Compound; Symmetry; Theory; Remark; E_mix (ref. Tl2BiAsTe4 and Al2BiAsTe4, both P2/m) [meV/atom]
monoclinic AlTlBiAsTe4; P2/m, No. 10; PET-OMat-S (machine-learned potential); doubtful: the cell and its end members may not have kept one structure; 62.83